compound; method; remark; segregation energy referenced to the identical defect in bulk IrAl (negative values favor segregation) [eV]
diffusion of the pair of substitutional Cl and a vacancy on Ir sites along the Σ5 (310)[001] symmetric tilt grain boundary in CsCl-type IrAl; PBEsol; not checked against measurements; -1.29